Compound	Symmetry	Functional	Bulk modulus [GPa]
Ru2CaP2	I4/mmm	PET-OMAD-S (machine-learned potential)	113